DFT results

vdW-DF-cx predicts that BaCaHf2O6 (space group Amm2) (remark: without LO-TO splitting) has a top optical phonon of 798 cm⁻¹.
PBEsol gives trigonal TiCrSe₂ (space group P-3m1) (in the TiCrS₂ lattice) a calculated band gap of 0.00 eV.
PBEsol predicts that orthorhombic HfSnO₄ (space group Pmma) ((100) biaxial strain, ε = -4.5%) has a mean electron mass of 0.80 electron masses.
PET-OMat-S (machine-learned potential) gives PtRu2NiSi4 (space group Pm) an energy of formation of -0.60 eV per atom.